Computed values

We ran r²SCAN-D4//ωB97X-D3(BJ) on the gas-phase electron-impact dissociative ionization CF3OCH3 + e⁻ → H⁺ + CF3OCH2 + 2e⁻ (parent molecule: methyl trifluoromethyl ether) and found that its thermochemical threshold energy at 0 K is 17.66 eV.

When the gas-phase dissociative ionization e⁻ + GeMe3(OSiMe3) → GeMe3⁺ + OSiMe3 + 2 e⁻ is calculated with B2GP-PLYP-D3(BJ)//ωB97X-D3(BJ) (remark: not checked against measurements), the thermochemical threshold energy at 0 K is 11.16 eV.

We ran ωB97M-V//ωB97X-D3(BJ) on the gas-phase ion-pair formation e⁻ + CoCp(C2H4) → Co(C2H4)⁺ + Cp⁻ + e⁻ (remark: not checked against measurements) and found that its thermochemical threshold energy at 0 K is 8.18 eV.

We ran ωB97M-V//ωB97X-D3(BJ) on the gas-phase dissociative electron attachment e⁻ + Hf(CH2Ph)Cl3 → Hf(CH2Ph)Cl2⁻ (rearranged) + Cl (remark: not checked against measurements) and found that its thermochemical threshold energy at 0 K is 3.36 eV.

We ran PBE0-D3(BJ)//ωB97X-D3(BJ) on the electron-induced heterolytic cleavage CoF2Cl → CoFCl⁺ + F⁻ in the gas phase (remark: not checked against measurements) and found that its thermochemical threshold energy at 0 K is 10.36 eV.

We ran PBE0-D3(BJ)//ωB97X-D3(BJ) on the gas-phase dissociative ionization e⁻ + InMe3(PMe3) → InMe3⁺ + PMe3 + 2 e⁻ (remark: not checked against measurements) and found that its thermochemical threshold energy at 0 K is 8.68 eV.

We ran CCSD(T)//ωB97X-D3(BJ) on the gas-phase dissociative electron attachment e⁻ + Hf(SiH3)Cl3 → HfCl3⁻ + SiH3 (remark: not checked against measurements) and found that its thermochemical threshold energy at 0 K is 1.20 eV.

When the gas-phase dissociative ionization e⁻ + phenol → C6H5O (SMILES Oc1[c]cccc1) + H⁺ + 2 e⁻ is calculated with B2GP-PLYP-D3(BJ)//ωB97X-D3(BJ) (remark: this method's mean absolute error is over its lab check's limit), the thermochemical threshold energy at 0 K is 18.35 eV.

When the gas-phase dissociative ionization e⁻ + GaCl2(NMe3) → GaCl(NMe3) + Cl⁺ + 2 e⁻ is calculated with r²SCAN-D4//ωB97X-D3(BJ) (remark: not checked against measurements), the thermochemical threshold energy at 0 K is 15.90 eV.

When the gas-phase dissociative ionization e⁻ + Zn(CH2SiMe3)Cl → ZnCl + CH2SiMe3⁺ (rearranged) + 2 e⁻ is calculated with B2GP-PLYP-D3(BJ)//ωB97X-D3(BJ) (remark: not checked against measurements), the thermochemical threshold energy at 0 K is 9.68 eV.

When O atom elimination from HfOBr upon gas-phase electron capture to leave the HfBr⁻ anion is calculated with CCSD(T)//ωB97X-D3(BJ) (remark: not checked against measurements), the thermochemical threshold energy at 0 K is 6.92 eV.

When the gas-phase dissociative ionization e⁻ + GeOBr2 → GeBr2⁺ + O + 2 e⁻ is calculated with CCSD(T)//ωB97X-D3(BJ) (remark: not checked against measurements), the thermochemical threshold energy at 0 K is 13.17 eV.